Computed values

| formula | space group | system | theory | remark | result |
|---|---|---|---|---|---|
| Ti3GaC2 MAX phase | - | - | r2SCAN meta-GGA | - | bulk modulus 173 GPa |
| HoTi2Ga4 | I4/mmm, no. 139 | - | r2SCAN meta-GGA | 4f levels left out | calculated band gap 0.0 eV |
| ordered Mg0.4Cd0.2Zn0.4Se | Imm2, no. 44 | - | phonons at Γ and the response to a field (r2SCAN+rVV10) | - | static permittivity, as AMSET was given it 8.3; polar phonon's effective energy 32 meV |
| AgGaAl4S8 | P-42m | - | HSE06 hybrid DFT | - | calculated least direct gap 3.24 eV |
| AlSiTe | R-3m | - | r2SCAN+D4 | - | lattice thermal conductivity in r2SCAN with dispersion forces at 300 K in the best direction 31.8 W/(m K) |
| Ca2MnSnO6 | P21/c, no. 14 | temperature: 300, mass of: Sn, mass: 47.9 | Boltzmann equation in the hybrid HSE06, with Sn's mass set to 47.9 | without scattering by spins | lattice thermal conductivity along b at 300 K by the Boltzmann equation in HSE06, with one element's mass changed 6.83 W/(m K); lattice thermal conductivity along c at 300 K by the Boltzmann equation in HSE06, with one element's mass changed 7.39 W/(m K) |
| Ba2Cu2ThS5 | C2/m, no. 12 | temperature: 300, mass of: Cu, mass: 250.0 | Boltzmann equation in r2SCAN+rVV10, with Cu's mass set to 250 | - | share of the lattice thermal conductivity that is tunnelling between modes at 300 K by the Boltzmann equation in r2SCAN, with one element's mass changed 8.81 %; share of the heat-carrying phonons' scattering that is by four-phonon collisions at 300 K by the Boltzmann equation in r2SCAN, with one element's mass changed 9.3 %; free path beyond which half of the heat is carried at 300 K by the Boltzmann equation in r2SCAN, with one element's mass changed 28.9 nm; lattice thermal conductivity along a at 300 K by the Boltzmann equation in r2SCAN, with one element's mass changed 1.09 W/(m K); lattice thermal conductivity along b at 300 K by the Boltzmann equation in r2SCAN, with one element's mass changed 1.76 W/(m K); lattice thermal conductivity along c at 300 K by the Boltzmann equation in r2SCAN, with one element's mass changed 1.27 W/(m K) |
| ZrB12 | Fm-3m, no. 225 | - | r2SCAN meta-GGA | - | resistivity at 300 K of a square wire 8 nm wide in r2SCAN, with any correction for spin-orbit coupling 29.1 μΩ cm; Drude lifetime of the electrons at 300 K in r2SCAN, with any correction for spin-orbit coupling 5.6 fs; phonon-limited resistivity at 77 K by Ziman's formula 3.22 μΩ cm; plasma energy in r2SCAN, with any correction for spin-orbit coupling 6.63 eV; rise of the phonon-limited resistivity with temperature at 300 K in r2SCAN, with any correction for spin-orbit coupling 0.392 % per K; ratio of the highest to the lowest resistivity by direction in r2SCAN, with any correction for spin-orbit coupling 1.00 |
| K3Tl(TeO3)2 | P-3, no. 147 | - | r2SCAN meta-GGA | - | bulk modulus 27 GPa |
| Tb2Rh4Ga3 | Cmce, no. 64 | - | r2SCAN meta-GGA | - | plasma energy in r2SCAN 2.62 eV; resistivity at 300 K of a square wire 8 nm wide in r2SCAN 49.4 μΩ cm; phonon-limited resistivity at 77 K by Ziman's formula in r2SCAN 9.99 μΩ cm; Drude lifetime of the electrons at 300 K in r2SCAN 13.7 fs; rise of the phonon-limited resistivity with temperature at 300 K in r2SCAN 0.350 % per K; ratio of the highest to the lowest resistivity by direction 3.06 |
| In5P3S3 | Pmm2 | - | r2SCAN+rVV10 | - | magnetic moment 0.0 μB/atom |
| CdBeS2 | Pna21, no. 33 | - | HSE06 hybrid DFT | - | magnetic moment 0.0 μB/atom |
| Sr2AlSbO6 | I4/m, no. 87 | donors: 5, acceptors: 5, bias: 0.3 | HSE06 with spin-orbit coupling | - | calculated excess of its least direct gap over that gap 0.00 eV; density-of-states mass of the n side's electrons 0.34 mₑ |
| ordered Ga0.75Al0.25N | Pm, no. 6 | - | r2SCAN+rVV10 | - | density 5.48 g/cm³; energy above competing phases 4 meV/atom; cohesive energy 4.95 eV/atom |
| Na4SnO4 | P-1, no. 2 | - | r2SCANh | - | magnetic moment 0.0 μB/atom |
| Ca3Ru2O9 | P-1, no. 2 | - | HSE06 hybrid DFT | - | calculated least direct gap 1.81 eV; calculated band gap with spin-orbit coupling 1.72 eV |